Calculated properties

| Compound | System | Functional | Remark | Arrhenius activation energy of desorption of the gaseous product (250 °C) [eV] | Log10 of the rate constant of desorption of the gaseous product in s⁻¹ (250 °C) |
|---|---|---|---|---|---|
| methylated a-SiO2 (SiOCH model) with 2.8 Si-CH3 and 1.4 OH per nm² | reaction OH* + BuPO3H2 → O2P(OH)Bu* + H2O (BuPO3H2 = butylphosphonic acid), 1.45 nm² slab cell, gas phase at 10 Pa | transition-state theory on HSE06-D3(BJ)//r2SCAN+rVV10 | not checked against measurements; one patch of a glass that a learned potential made; the slab may have a lower form | 0.37 | 11.7 |